Task: estimate the hybrid DFT (HSE06) result for AlPS2Se2 (space group P1).
Answer: calculated band gap 2.75 eV

Q: What does PBEsol+SOC give for hexagonal Al$_5$Nb (space group P6$_3$22, #182)?
A: The density of states within about 0.4 eV of the Fermi level is 0.573 states/eV per atom.